DFT results

Y4In2O in P21/m, #11
functional: r2SCAN
average distance between In and its 8 nearest neighbours: 3.273 Å

Cu9Al2In in Immm
functional: PBEsol
average distance between In and its 8 nearest neighbours: 2.632 Å

Hf3Ir3Co3AlIn2 in Imm2
functional: r2SCAN
average distance between In and its 8 nearest neighbours: 2.774 Å

Hf4Fe4Ir2Rh2Al3In in Fmm2, #42
functional: r2SCAN
average distance between In and its 8 nearest neighbours: 2.738 Å

InNbO4 (indium niobate) in C2/c, #15
functional: HSE06
average distance between In and its 8 nearest neighbours: 2.338 Å